Computed values

formula  symmetry  system  method  DOS within ~0.4 eV of EF [states/eV per atom]
W  Im-3m  La substituting for W, 6.25% La  HSE03  0.435
V-phase AlSc2Si2  -  -  PBEsol  0.381